First-principles data

## ordered Sn0.5Ge0.5S (space group Pmc21, no. 26), isolated sheet, 2-layer slab
r²SCAN+rVV10 results
remark: doubtful
VBM depth below vacuum: 5.18 eV

## Hf2CN (space group C2), Se substituting for C (site 3 of 3), 1 in 9
revTPSS results
average DOS within approximately ±0.4 eV of the Fermi level: 0.228 states/eV per atom

## TaNb2CN2 (space group Imm2), Hf substituting for Nb (site 2 of 2), under +1.5% of biaxial strain in the (001) plane (on the ordered crystal's own axes), 25% Hf
optB88-vdW results
average DOS within approximately ±0.4 eV of the Fermi level: 0.383 states/eV per atom

## Al2B2PN3 (space group P3m1, no. 156)
PET-OMat-S (machine-learned potential) results
enthalpy of formation: -0.80 eV atom⁻¹